DFT results

A neutral vacant Al site (Va_Al) in Hf6Al2CN (space group C2/m) (30-atom supercell) was studied in r²SCAN, where its mean density of states in a window of roughly ±0.4 eV centred on EF equals 0.548 states/eV per atom.
Mn substituting for Ti (site 3 of 3) in Ti3VAl2C2 (space group P3m1) (1 in 12) was studied in r²SCAN, where its mean density of states in a window of roughly ±0.4 eV centred on EF equals 0.415 states/eV per atom, its spin polarization near the Fermi level equals -0.97 %, its total magnetization of the cell equals 3.225 μB and its largest local spin magnetic moment μ_spin equals 2.902 μB.
Sb substituting for Nb in TaNb2N3 (space group P-6m2) (1 in 8) was studied in GGA-PBE (remark: doubtful: the average over energy may be far from the value at the Fermi level itself, and can even change the other way), where its mean density of states in a window of roughly ±0.4 eV centred on EF equals 0.150 states/eV per atom.
Within r²SCAN, Ti2S2TeSe (space group Pm) is found to have a mean density of states in a window of roughly ±0.4 eV centred on EF of 0.314 states/eV per atom.
Co3Ni3Sn4Te3S (space group Cm) was studied in LDA, where its mean density of states in a window of roughly ±0.4 eV centred on EF equals 0.684 states/eV per atom.
Hf substituting for Ta in TaMnFe4 (space group P63mc) (25% Hf) was studied in r²SCAN, where its mean density of states in a window of roughly ±0.4 eV centred on EF equals 0.507 states/eV per atom, its spin polarization near the Fermi level equals -3.99 %, its total magnetization of the cell equals 47.51 μB and its largest local spin magnetic moment μ_spin equals 3.570 μB.
Within SCAN, W6Mo (space group P-1) is found to have a mean density of states in a window of roughly ±0.4 eV centred on EF of 0.468 states/eV per atom.
Within GGA-PBE, CaRuN2 (space group R3m) is found to have a mean density of states in a window of roughly ±0.4 eV centred on EF of 0.540 states/eV per atom.